Simulation summary

1. P at the fcc Rh Σ9 (114)[1-10] symmetric tilt GB, one solute atom per 1.23 nm²: DFT-r2SCAN (remark: not checked against measurements; the host has moments that may be an artifact; the fracture surfaces are metastable) free-surface segregation energy, ΔE_seg^FS, relative to substitutional solute in bulk Rh, for the lowest-energy site on either fracture surface (negative = segregation favored) -2.62 eV